Calculated properties

r2SCAN predicts that an O atom (bonded to 2 In and 1 Ga; 3.63 Å from the defect) at an O vacancy (charge +2; the missing O was bonded to 3 In; nearest metals In at 2.4 Å, In at 2.6 Å, In at 2.9 Å, Zn at 3.1 Å and In at 4.0 Å) in low-density non-crystalline InGaZnO₄ (mass density 4.75 g/cm³) (remark: such values missed their lab check; a learned potential made the glass; the sign means little, as η is near 1) has a ¹⁷O quadrupole coupling C_Q (eQV_zz/h) of 4.13 MHz and an asymmetry parameter of the nuclear quadrupole interaction of 1.
ωB97M-V//ωB97X-D3(BJ) gives the gas-phase dissociation ZnEtI⁻ → ZnEt + I⁻ (remark: not checked against measurements) a dissociation energy D_0 of 0.89 eV.
r2SCAN gives Taᵢ in α-Al₂O₃ (charge +3, atom: Al with 3 O at 1.76 Å, 2.5 Å from the defect) a QTAIM atomic charge of Al in the ground state of 2.36 e and a defect-induced change in the Bader charge on aluminum of -0.15 e.
ωB97M-V//ωB97X-D3(BJ) gives the gas-phase dissociative ionization e⁻ + SiCl2(SMe) → SiCl(SMe)⁺ + Cl + 2 e⁻ (remark: not checked against measurements) a thermochemical threshold Eth(0 K) of 11.52 eV.
RPBE//r2SCAN+rVV10 predicts that the reaction O-Hf(NEt2)3* → O-HfH(NEt2)2* + EtN=CHMe (β-hydride elimination; following O-H* + Hf(NEt2)4 → O-Hf(NEt2)3* + HNEt2; the grafted Hf is bonded to one O and one OH of the surface) on α-cristobalite SiO₂(101) with 4.9 single Si-OH groups per nm² (1.63 nm² cell) (remark: not checked against measurements) has a reaction energy including product desorption, at the best site found of 0.67 eV.
HSE06 on r2SCAN geometries predicts that an O atom (neighbours Ga at 1.89 Å (which has 4 O), In at 2.22 Å (4 O), In at 2.27 Å (5 O), In at 2.41 Å (5 O); 3.0 Å from the defect) at an O vacancy (charge +1; the missing O was bonded to 3 In; nearest metals In at 2.0 Å, In at 2.1 Å, In at 2.5 Å, Zn at 3.4 Å and Ga at 3.5 Å) in amorphous indium gallium zinc oxide with an atomic ratio of In:Ga:Zn = 2:3:1 (remark: a learned potential made the glass; this form is never the stable one in HSE06) has a local s spin magnetization inside the PAW sphere of 0.012 electrons and a p-orbital spin population in the atom's PAW sphere of 0.069 electrons.
RPBE-D3//r2SCAN+rVV10 gives AlMe2Cl adsorbed on GaN(0001), with three Cl for every four top Ga atoms (coverage 0.95 per nm², intact) (remark: not checked against measurements; the slab has an unscreened polarization field; at best metastable, as a reacted form is lower in r2SCAN+rVV10; a bond of the surface opens) an adsorption energy with respect to 1/2 (AlMe2Cl)2(g) of 0.09 eV.
PBE0-D3(BJ)//ωB97X-D3(BJ) predicts that gaseous GaMe2(iPr) (name: isopropyldimethylgallium) has an ionisation energy (vertical) of 8.50 eV.
rev-vdW-DF2 gives adsorbed BH₂I on Mo(321) a shortest interfacial B–Mo bond, adsorbate B to surface Mo of 2.24 Å, a shortest interfacial H–Mo bond, adsorbate H to surface Mo of 1.97 Å, a shortest interfacial I–Mo bond, adsorbate I to surface Mo of 2.83 Å, a r(B–H) within the adsorbate of 1.27 Å and a r(B–I) within the adsorbate of 2.44 Å.
r2SCAN+rVV10//rev-vdW-DF2 predicts that the bond scission of adsorbed CH₃C(O)CHCCHCH that gives CH₃C(O)CHCCHC* and H* on iridium (111) (remark: the same calculation in rev-vdW-DF2 missed its lab check) has an energy barrier for the surface reaction from the adsorbed initial state of 0.50 eV.
r2SCAN+rVV10 predicts that the etch step F2(g) → F (on a further Si and a further Si) + F (on the site's own Si), with the surface's Si-Si parted (the first reaction of F2 near the Si-Si back bond of (*Si)2SiF2; once the site has reacted with 1 F2) on Si(100)-(2×1):F with one F on each dimer atom (1.18 nm² cell) (remark: not checked against measurements) has an initial-state adsorption energy E_ads (negative values indicate binding) of -0.18 eV and a reaction energy ΔEr from the isolated reactants to the product of -6.04 eV.
one-shot HSE06 on r2SCAN+rVV10 orbitals and geometries predicts that a free-standing (110) film of 8 cation layers cut from cubic (fluorite, Fm-3m) CeO2 (with 1 H2O taken up on each face per 42 Å² cell) (remark: not checked against measurements; sensitive to the arrangement of H) has an IP − IP_bare (each from the bulk valence band edge and averaged over both faces) of 0.87 eV.
r2SCAN predicts that an In atom (bonded to 5 O; 2.62 Å from the defect) at interstitial H (charge +1; as a hydroxyl; nearest metals Zn at 2.4 Å, Zn at 2.5 Å, Zn at 2.5 Å, Zn at 2.5 Å and In at 2.6 Å) in amorphous indium zinc oxide with an atomic In:Zn ratio of 1:3 (remark: such values missed their lab check, which had only other elements; a learned potential made the glass) has a C_Q(¹¹⁵In) of 227 MHz and an asymmetry parameter of the nuclear quadrupole interaction of 0.51.
rev-vdW-DF2 predicts that the bimolecular surface reaction of WBr₅ and SiH₃ adsorbates to WBr₄ and SiH₃Br adsorbates on the (110) face of tungsten (remark: this method puts whole depositions too far uphill) has a reaction energy for separately adsorbed reactants and products of -0.10 eV.
PBE0-D3(BJ)/SMD//B3LYP-D4 with 12 explicit outer waters predicts that the aqueous equilibrium [MoF4(H2O)2] + F⁻ ⇌ [MoF5(H2O)]⁻ + H2O (remark: the same calculation in ωB97M-V/SMD missed its lab check; the method's mean absolute error on like measurements is 2.2 log units) has a base-10 logarithm of the binding constant K at 25 °C of 0.9.
B2GP-PLYP-D3(BJ)//ωB97X-D3(BJ) predicts that the gas-phase dissociative electron attachment e⁻ + Ir(NMe2)3 → Ir(NMe2)2⁻ + NMe2 (remark: not checked against measurements) has a thermochemical threshold Eth(0 K) of 2.03 eV.